Task: estimate the DFT-r2SCAN result for Sr2Au5Si3 (space group Ibam).
Answer: states at the Fermi level 0.34 per eV per atom